Simulation summary

Formula	Symmetry	Theory	Remark	Lowest ω_opt(Γ) (< 0 if imaginary) [cm⁻¹]
RhMnBaP2	I-4m2	DFT (PBEsol)	-	89.44
Au3Sr	R-3m	PET-OMat-S (machine-learned potential)	-	32.53
SnIn2Rh2	P-3m1	PET-OMAD-S (machine-learned potential)	-	109.2
Au6La5Sr	Cmmm	DFT (PBEsol)	-	20.10
Cu2NiCo	P-6m2	EAM (force field)	-	81.44
SnGaBa2As	P21/m	DFT (PBEsol)	-	40.75
BiGaO4	Cmmm	DFT (PBEsol)	-	83.43
Hf6Sb2As	P-62m	DFT (PBEsol)	-	-32.44
Ga2RuSc6	P-62m	DFT (PBEsol)	-	83.01
Ni3CuAl2	Cmmm	EAM (force field)	doubtful: it relaxed to a cell whose proportions differ from the given one's by over 8%	131.6
Cu5AgCo	R3m	DFT (PBEsol)	-	45.55
Al3NiCa3Si2	P-62m	PET-OMat-S (machine-learned potential)	-	153.3
SnCuAuAg	P21/m	DFT (PBEsol)	-	37.94
Co2Sb3	R-3c	DFT (PBEsol)	-	74.09
In2ScN3	P3m1	PET-MAD-S 1.6 (machine-learned potential)	-	74.23
Mn6Rh5Pd	Cmmm	DFT (PBEsol)	-	106.0
BSi2P	I-42d	DFT (PBEsol)	-	195.2
AlInPSb	Cc	DFT (PBEsol)	-	56.30
Al3ZnRu2	P4/mmm	PET-MAD-S 1.6 (machine-learned potential)	-	119.9
Y5RhAu4	P4/mmm	DFT (PBEsol)	-	30.07
Al5WTi6	Cmmm	EAM (force field)	doubtful: it relaxed to a cell whose proportions differ from the given one's by over 8%	89.56
Cu2SrSiS4	I-42m	PET-OMat-S (machine-learned potential)	-	52.80
CuPd2Mg	Fm-3m	MACE-MPA-0 (machine-learned potential)	-	125.7
V5Ru2	C2/m	PET-OMAD-S (machine-learned potential)	-	138.9